Relaxed structures from a DFT study of Cu on Si's site at the C core of the 90° Shockley partial in SiC (F-43m)

They can include metastable forms and reference structures, such as a clean host or a free molecule. Learned potentials proposed many of the starting structures, and made any amorphous part.

The defect in the dipole's cell (C288CuSi287, net moment 1 μB), relaxed in r2SCAN:
576
Lattice="15.0888 -15.1411 0.0158 16.9147 15.1411 -0.0209 0 0 12.3218" pbc="T T T"
C 8.447 -7.866 0.009
Si 15.609 -7.253 0.005
C 15.642 -5.363 0.006
C 20.922 -5.392 0.008
Si 22.695 -4.799 0.023
Si 6.599 -4.692 0.008
Si 17.428 -4.739 0.005
C 22.74 -2.922 0.023
C 27.831 -2.903 0.013
C 6.522 -2.802 0.004
C 12.194 -2.819 0.001
C 17.531 -2.849 0.003
Si 2.871 -2.196 0.009
Si 14.032 -2.195 0.005
C 2.613 -0.309 0.03
C 14.296 -0.311 0.007
Si 0.809 0.322 0.002
Si 16.098 0.322 -0.002
Si 6.05 0.36 0.016
C 16.284 2.211 0.002
C 11.073 2.348 -0.006
Si 18.089 2.838 0
Si 12.826 2.902 0.002
C 18.159 4.73 0.003
C 23.56 4.703 0.009
C 12.868 4.768 0.008
Si 19.958 5.347 0.006
Si 14.631 5.38 0.005
Si 25.364 5.351 -0.005
C 9.339 7.243 0.001
C 19.97 7.248 0.002
C 14.635 7.258 0.008
Si 11.099 7.861 0.024
Si 16.4 7.888 0
Si 21.758 7.888 0.003
C 16.36 9.776 -0.004
C 21.73 9.79 -0.007
Si 12.819 10.364 0.009
Si 18.125 10.408 -0.008
C 18.026 12.298 -0.017
Si 14.461 12.914 -0.017
Si 10.915 0.503 0.139
Si 23.587 2.773 0.051
C 11.071 9.729 0.056
Si 24.486 -2.292 0.18
C 25.125 -0.446 0.523
Si 8.814 0.506 1.166
C 26.54 -0.471 1.285
C 9.409 -2.728 1.448
C 13.056 -12.93 1.539
Si 14.818 -12.294 1.546
C 14.741 -10.405 1.545
C 20.032 -10.371 1.53
Si 11.15 -9.777 1.545
Si 16.507 -9.774 1.546
C 11.141 -7.867 1.542
C 16.489 -7.889 1.545
C 21.775 -7.886 1.54
Si 18.257 -7.26 1.545
Si 12.936 -7.243 1.545
C 18.281 -5.384 1.546
C 7.55 -5.292 1.544
C 12.968 -5.345 1.547
Si 20.052 -4.777 1.548
Si 9.367 -4.656 1.506
Si 14.771 -4.727 1.547
C 20.12 -2.908 1.543
C 14.877 -2.835 1.55
Si 16.694 -2.206 1.543
Si 11.337 -2.148 1.527
C 22.141 -0.512 1.496
C 16.943 -0.321 1.533
Si 18.775 0.301 1.507
Si 30.168 0.318 1.508
C 3.261 2.227 1.531
C 13.65 2.223 1.543
C 18.975 2.191 1.533
C 8.45 2.319 1.466
Si 20.819 2.783 1.534
Si 26.307 2.791 1.53
Si 4.984 2.901 1.516
Si 10.201 2.948 1.526
Si 15.429 2.851 1.543
C 15.498 4.738 1.544
C 20.86 4.696 1.543
C 26.279 4.714 1.527
C 10.221 4.797 1.54
Si 6.698 5.398 1.509
Si 11.989 5.385 1.547
Si 17.279 5.366 1.542
C 17.291 7.258 1.541
C 22.671 7.252 1.544
Si 13.745 7.877 1.548
Si 19.073 7.887 1.539
C 13.708 9.756 1.55
C 19.04 9.785 1.534
Si 15.458 10.398 1.536
Si 20.82 10.43 1.532
C 15.363 12.284 1.523
Si 17.104 12.931 1.521
C 16.881 14.822 1.516
Si 23.544 -7.295 1.554
Si 7.547 -7.225 1.554
C 23.534 -5.446 1.565
Si 25.273 -4.815 1.631
C 3.822 -2.814 1.553
Si 21.889 -2.329 1.559
Si 26.936 -2.314 1.557
Si 5.608 -2.144 1.566
C 5.335 -0.258 1.612
C 11.757 -0.296 1.591
Si 3.479 0.342 1.562
Si 13.502 0.331 1.561
C 24.508 2.229 1.599
Si 22.666 5.325 1.558
C 11.986 7.25 1.559
C 25.226 -2.956 1.724
Cu 23.844 0.393 1.704
C 9.093 -0.275 2.893
Si 8.6 -2.102 3.021
C 29.263 -0.33 3.005
Si 21.391 0.217 3.024
Si 27.386 0.281 2.957
C 27.252 2.175 3.049
Si 7.58 2.946 3.015
C 7.581 4.8 3.044
C 15.716 -12.927 3.085
Si 17.466 -12.289 3.09
C 12.057 -10.415 3.083
C 17.395 -10.406 3.086
Si 13.839 -9.779 3.085
Si 19.15 -9.766 3.081
C 8.446 -7.876 3.091
C 13.824 -7.885 3.084
C 19.128 -7.896 3.084
Si 15.607 -7.258 3.085
Si 20.892 -7.284 3.084
Si 10.24 -7.223 3.08
C 15.641 -5.368 3.086
C 20.893 -5.43 3.091
C 10.257 -5.296 3.069
Si 22.658 -4.858 3.102
Si 12.08 -4.7 3.086
Si 17.425 -4.742 3.086
Si 6.651 -4.636 3.09
C 22.643 -3.038 3.106
C 17.526 -2.855 3.084
C 27.832 -2.891 3.098
C 12.163 -2.802 3.097
C 6.644 -2.668 3.09
Si 2.863 -2.199 3.086
Si 14.022 -2.189 3.092
Si 19.316 -2.241 3.081
C 19.565 -0.353 3.066
C 2.621 -0.308 3.085
C 14.297 -0.306 3.114
Si 0.82 0.323 3.067
Si 10.865 0.349 3.092
Si 16.107 0.322 3.089
C 21.698 2.118 3.089
C 11.017 2.239 3.061
C 16.291 2.211 3.08
C 5.824 2.35 3.067
Si 23.588 2.727 3.149
Si 18.096 2.835 3.074
Si 29.041 2.825 3.053
Si 12.791 2.858 3.078
C 12.847 4.739 3.085
C 18.165 4.731 3.078
C 23.562 4.675 3.115
Si 19.965 5.349 3.079
Si 25.364 5.338 3.074
Si 9.343 5.399 3.075
Si 14.62 5.365 3.083
C 14.627 7.247 3.086
C 9.337 7.253 3.085
C 19.98 7.258 3.077
Si 11.102 7.856 3.102
Si 16.396 7.882 3.08
Si 21.774 7.903 3.08
C 11.08 9.713 3.128
C 16.356 9.771 3.075
C 21.762 9.828 3.072
Si 12.817 10.366 3.093
Si 18.122 10.405 3.071
C 18.021 12.295 3.061
Si 14.454 12.922 3.052
Si 6.014 0.499 3.214
Si 24.3 -2.315 3.281
C 23.71 -0.637 4.093
Si 8.106 0.51 4.251
C 22.253 -0.539 4.511
C 26.703 -0.377 4.538
C 13.041 -12.936 4.616
Si 14.811 -12.3 4.624
C 14.736 -10.41 4.626
C 20.03 -10.368 4.631
Si 11.153 -9.778 4.623
Si 16.505 -9.777 4.626
C 11.141 -7.87 4.619
C 16.486 -7.892 4.626
C 21.776 -7.886 4.624
Si 18.255 -7.263 4.625
Si 23.545 -7.288 4.642
Si 7.545 -7.23 4.631
Si 12.935 -7.247 4.623
C 12.969 -5.35 4.621
C 18.277 -5.386 4.628
C 7.548 -5.299 4.63
Si 20.047 -4.785 4.63
Si 9.363 -4.66 4.621
Si 14.772 -4.73 4.625
C 20.105 -2.916 4.634
C 3.804 -2.833 4.62
C 14.881 -2.841 4.626
C 9.401 -2.732 4.619
Si 21.864 -2.372 4.636
Si 26.942 -2.268 4.629
Si 16.693 -2.208 4.625
Si 5.572 -2.146 4.626
C 16.941 -0.322 4.623
Si 3.417 0.333 4.644
Si 13.437 0.342 4.649
Si 18.747 0.306 4.607
Si 30.149 0.312 4.563
C 3.255 2.227 4.62
C 13.639 2.224 4.622
C 18.961 2.196 4.615
C 8.44 2.32 4.55
Si 15.427 2.847 4.618
Si 20.795 2.8 4.613
Si 26.346 2.809 4.623
Si 4.979 2.906 4.619
Si 10.196 2.902 4.599
C 15.495 4.735 4.622
C 20.85 4.706 4.62
C 26.283 4.713 4.613
C 10.216 4.768 4.611
Si 22.656 5.332 4.636
Si 6.699 5.396 4.595
Si 11.983 5.375 4.627
Si 17.278 5.362 4.618
C 11.983 7.242 4.638
C 17.29 7.254 4.619
C 22.667 7.255 4.623
Si 13.745 7.871 4.627
Si 19.071 7.882 4.617
C 13.709 9.747 4.626
C 19.035 9.777 4.611
Si 15.457 10.398 4.613
Si 20.813 10.42 4.61
C 15.362 12.288 4.597
Si 17.104 12.931 4.598
C 16.884 14.824 4.579
C 23.538 -5.436 4.652
Si 25.289 -4.82 4.685
C 25.261 -2.965 4.738
Si 11.294 -2.151 4.651
C 5.162 -0.284 4.68
C 11.576 -0.267 4.695
C 24.565 2.133 4.73
Si 24.983 0.272 5.029
C 7.824 -0.284 5.961
C 10.27 -5.326 6.149
Si 8.317 -2.137 6.092
C 19.61 -0.345 6.123
C 29.357 -0.338 6.118
Si 21.466 0.249 6.092
Si 27.565 0.263 6.075
C 21.688 2.148 6.144
C 5.875 2.254 6.144
Si 29.046 2.832 6.147
Si 7.589 2.932 6.103
C 7.58 4.787 6.129
C 18.026 12.297 6.142
Si 14.464 12.909 6.139
C 15.711 -12.928 6.166
Si 17.46 -12.287 6.17
C 12.056 -10.413 6.166
C 17.396 -10.4 6.167
Si 13.838 -9.778 6.167
Si 19.149 -9.747 6.163
C 8.443 -7.88 6.172
C 13.822 -7.883 6.166
C 19.136 -7.874 6.165
Si 15.607 -7.256 6.167
Si 20.905 -7.261 6.165
Si 10.241 -7.238 6.16
C 15.64 -5.365 6.168
C 20.923 -5.39 6.172
Si 22.696 -4.795 6.193
Si 6.599 -4.693 6.168
Si 12.088 -4.713 6.162
Si 17.426 -4.739 6.168
C 22.745 -2.913 6.199
C 27.836 -2.912 6.165
C 6.522 -2.803 6.164
C 12.192 -2.822 6.162
C 17.526 -2.85 6.169
Si 2.871 -2.197 6.168
Si 14.03 -2.196 6.165
Si 19.32 -2.229 6.166
C 2.613 -0.31 6.19
C 14.294 -0.313 6.166
Si 0.809 0.321 6.16
Si 16.095 0.322 6.155
Si 6.049 0.36 6.177
C 16.284 2.21 6.16
C 27.269 2.158 6.155
C 11.074 2.348 6.155
Si 18.088 2.838 6.155
Si 23.54 2.753 6.217
Si 12.826 2.901 6.162
C 18.158 4.73 6.16
C 23.552 4.679 6.18
C 12.868 4.768 6.167
Si 19.956 5.347 6.16
Si 25.353 5.332 6.157
Si 9.345 5.385 6.15
Si 14.631 5.38 6.164
C 9.339 7.24 6.161
C 19.969 7.248 6.159
C 14.634 7.258 6.167
Si 11.1 7.856 6.182
Si 16.4 7.887 6.16
Si 21.757 7.886 6.161
C 11.074 9.721 6.209
C 16.359 9.775 6.155
C 21.729 9.788 6.152
Si 12.821 10.359 6.166
Si 18.125 10.407 6.151
Si 24.515 -2.311 6.334
Si 10.915 0.502 6.299
C 25.085 -0.488 6.816
Si 8.814 0.505 7.326
C 26.605 -0.489 7.487
C 9.408 -2.73 7.608
C 8.451 2.318 7.627
C 13.056 -12.933 7.699
Si 14.818 -12.295 7.706
C 14.74 -10.406 7.706
C 20.032 -10.37 7.691
Si 11.134 -9.8 7.707
Si 16.508 -9.772 7.707
C 11.131 -7.883 7.704
C 16.491 -7.886 7.706
C 21.776 -7.886 7.701
Si 12.93 -7.252 7.707
Si 18.261 -7.254 7.706
Si 23.546 -7.297 7.715
Si 7.545 -7.227 7.714
C 23.541 -5.45 7.726
C 12.964 -5.351 7.708
C 18.289 -5.373 7.707
C 7.548 -5.294 7.704
Si 20.063 -4.759 7.711
Si 9.366 -4.658 7.666
Si 14.768 -4.729 7.709
C 20.142 -2.875 7.708
C 3.821 -2.814 7.713
C 14.873 -2.836 7.712
Si 21.917 -2.281 7.725
Si 26.963 -2.329 7.719
Si 16.688 -2.206 7.707
Si 5.607 -2.144 7.726
Si 11.336 -2.149 7.688
C 22.166 -0.39 7.668
C 16.928 -0.319 7.696
Si 3.479 0.342 7.722
Si 13.501 0.331 7.722
Si 18.748 0.308 7.673
Si 30.175 0.314 7.665
C 3.262 2.227 7.692
C 13.651 2.223 7.704
C 18.962 2.196 7.694
Si 26.271 2.733 7.703
Si 20.797 2.803 7.699
Si 4.984 2.901 7.676
Si 10.202 2.947 7.687
Si 15.43 2.85 7.704
C 15.498 4.738 7.704
C 20.85 4.707 7.702
C 26.246 4.671 7.692
C 10.221 4.795 7.701
Si 22.656 5.331 7.72
Si 6.698 5.398 7.67
Si 11.989 5.384 7.707
Si 17.279 5.366 7.702
C 11.986 7.249 7.72
C 17.291 7.258 7.701
C 22.668 7.254 7.703
Si 13.746 7.876 7.709
Si 19.072 7.887 7.698
C 13.709 9.753 7.71
C 19.039 9.785 7.694
Si 15.459 10.396 7.696
Si 20.819 10.43 7.692
C 15.365 12.282 7.682
Si 17.105 12.929 7.681
C 16.886 14.821 7.674
Si 25.287 -4.833 7.79
C 5.334 -0.258 7.773
C 11.757 -0.297 7.751
C 24.383 2.114 7.808
C 25.258 -2.989 7.879
Si 23.912 0.239 8.044
C 9.093 -0.275 9.054
Si 27.418 0.273 9.111
C 15.718 -12.927 9.245
C 12.056 -10.416 9.243
C 17.397 -10.404 9.246
Si 13.838 -9.779 9.245
Si 19.151 -9.763 9.242
C 13.825 -7.884 9.245
C 19.132 -7.891 9.245
Si 15.608 -7.256 9.246
Si 20.895 -7.278 9.243
Si 10.238 -7.225 9.241
C 15.643 -5.366 9.246
C 20.902 -5.421 9.249
C 10.256 -5.298 9.229
Si 12.079 -4.7 9.247
Si 17.429 -4.737 9.247
C 17.53 -2.85 9.245
C 6.644 -2.667 9.25
Si 2.863 -2.199 9.247
Si 19.32 -2.227 9.245
Si 8.6 -2.101 9.181
C 2.621 -0.308 9.246
C 19.545 -0.339 9.226
C 29.285 -0.333 9.167
Si 0.821 0.322 9.228
Si 21.34 0.264 9.197
C 11.017 2.239 9.222
C 16.289 2.212 9.244
C 27.254 2.172 9.212
C 5.824 2.35 9.228
Si 18.093 2.839 9.241
Si 29.04 2.826 9.212
Si 7.58 2.946 9.176
Si 12.792 2.857 9.239
C 12.847 4.739 9.247
C 18.163 4.733 9.241
C 7.582 4.799 9.204
Si 25.355 5.337 9.239
Si 9.344 5.398 9.236
Si 14.62 5.365 9.245
Si 19.961 5.354 9.245
C 14.627 7.248 9.248
C 9.339 7.25 9.246
C 19.979 7.262 9.239
Si 16.396 7.882 9.242
Si 21.772 7.907 9.24
C 16.356 9.771 9.237
C 21.761 9.831 9.232
Si 18.122 10.405 9.233
C 18.021 12.295 9.223
Si 14.462 12.919 9.216
Si 17.467 -12.288 9.25
C 8.443 -7.877 9.251
Si 22.667 -4.85 9.258
Si 6.651 -4.634 9.25
C 22.673 -3.023 9.257
C 27.845 -2.901 9.266
C 12.162 -2.802 9.258
Si 14.02 -2.189 9.254
C 14.294 -0.306 9.276
Si 10.866 0.349 9.253
Si 16.102 0.324 9.254
C 21.665 2.154 9.26
Si 23.537 2.772 9.333
C 23.549 4.692 9.279
Si 11.105 7.852 9.267
C 11.086 9.707 9.296
Si 12.823 10.361 9.258
Si 24.351 -2.342 9.431
Si 6.013 0.499 9.375
C 23.84 -0.508 9.895
Si 8.107 0.51 10.411
C 22.307 -0.511 10.578
C 26.744 -0.368 10.688
Si 30.153 0.314 10.729
C 8.44 2.32 10.711
C 16.886 14.825 10.744
C 13.046 -12.933 10.774
Si 14.814 -12.298 10.783
C 14.739 -10.408 10.785
C 20.031 -10.367 10.791
Si 11.158 -9.77 10.784
Si 16.507 -9.775 10.786
C 11.144 -7.864 10.78
C 16.489 -7.888 10.786
C 21.778 -7.884 10.783
Si 18.259 -7.258 10.785
Si 23.547 -7.287 10.8
Si 7.545 -7.224 10.792
Si 12.938 -7.243 10.784
C 18.284 -5.38 10.787
C 23.543 -5.433 10.808
C 7.548 -5.295 10.789
C 12.971 -5.348 10.782
Si 20.057 -4.773 10.787
Si 9.364 -4.658 10.781
Si 14.774 -4.728 10.786
C 20.129 -2.9 10.786
C 3.804 -2.832 10.782
C 14.882 -2.839 10.787
C 9.401 -2.731 10.779
Si 21.899 -2.339 10.778
Si 26.953 -2.263 10.791
Si 11.294 -2.15 10.813
Si 16.694 -2.205 10.786
Si 5.572 -2.145 10.787
C 5.161 -0.283 10.842
C 16.939 -0.32 10.787
Si 3.417 0.334 10.805
Si 13.437 0.343 10.812
Si 18.745 0.31 10.775
C 3.255 2.227 10.781
C 13.638 2.224 10.785
C 18.959 2.2 10.784
Si 15.427 2.848 10.782
Si 20.792 2.808 10.793
Si 26.354 2.828 10.78
Si 4.98 2.907 10.78
Si 10.196 2.902 10.761
C 15.495 4.736 10.785
C 20.848 4.714 10.789
C 26.288 4.727 10.772
C 10.217 4.768 10.772
Si 22.652 5.35 10.801
Si 6.7 5.397 10.755
Si 11.984 5.375 10.79
Si 17.278 5.363 10.783
C 11.984 7.242 10.804
C 17.29 7.255 10.782
C 22.665 7.266 10.784
Si 13.745 7.871 10.791
Si 19.071 7.883 10.78
C 13.71 9.747 10.793
C 19.035 9.778 10.773
Si 15.458 10.398 10.778
Si 20.813 10.421 10.772
C 15.363 12.289 10.764
Si 17.106 12.932 10.762
Si 25.293 -4.816 10.851
C 25.267 -2.957 10.911
C 11.576 -0.266 10.857
C 24.574 2.167 10.867
Si 25.002 0.303 11.067
C 7.825 -0.283 12.122
Si 21.541 0.225 12.234
Si 27.561 0.293 12.228
C 15.711 -12.927 12.327
Si 17.46 -12.287 12.331
C 12.065 -10.402 12.325
C 17.396 -10.4 12.328
Si 13.844 -9.772 12.327
Si 19.149 -9.747 12.323
C 13.827 -7.878 12.326
C 19.136 -7.875 12.325
Si 20.905 -7.262 12.324
Si 10.246 -7.229 12.321
C 10.273 -5.319 12.309
Si 12.091 -4.709 12.322
Si 19.33 -2.232 12.32
Si 8.318 -2.136 12.253
C 19.636 -0.348 12.272
C 29.35 -0.332 12.286
C 21.721 2.138 12.308
C 27.286 2.185 12.308
C 5.875 2.255 12.305
Si 29.057 2.843 12.303
Si 7.589 2.933 12.263
C 7.58 4.788 12.29
Si 9.345 5.387 12.311
